We ran r²SCAN+rVV10 on Cr on Ge's site in Ge4SeS3 (space group P-1) (an ordered alloy, on the 2i site with 2 S + 1 Se neighbours at a mean 2.48 Å) and found that its distance from the Cr atom to its nearest neighbour, S (charge +1) is 2.36 Å, its displacement of the Cr atom from the lattice site (charge +1) is 0.72 Å, its distance from the Cr atom to its nearest neighbour, S (charge 0) is 2.40 Å, its displacement of the Cr atom from the lattice site (charge 0) is 0.70 Å, its distance from the Cr atom to its nearest neighbour, S (charge -1) is 2.48 Å and its displacement of the Cr atom from the lattice site (charge -1) is 0.77 Å.